{"compound": "Mg4TaNbN6", "space_group": "C2, monoclinic", "method": "PET-OMAD-S (machine-learned potential)", "ω_max(Γ) of the simulation cell [cm⁻¹]": 720.8}